Calculated properties

Q: What does HSE06 give for V2Pd3Pt3 (Fmmm)?
A: The mean atomic volume is 14.8 A^3/atom.

Task: estimate the r2SCAN result for Hf₂Zr₂CrN₅ (No. 71) (nonmagnetic calculation).
Answer: computed band gap Eg 0.00 eV

Task: estimate the BEEF-vdW result for CsKTeF₆ (No. 149) (shear strain of +3.6% between the [0001] and [112̄0] directions).
Answer: median ħω of optical transitions 8.138 eV, E(ε) − E(0) 0.704 meV atom⁻¹ and shear component of the stress tensor 0.251 GPa

Q: What does HSE06 give for SiN (No. 58) (pressurized to 8 GPa)?
A: The mean atomic volume is 11.8 A^3/atom.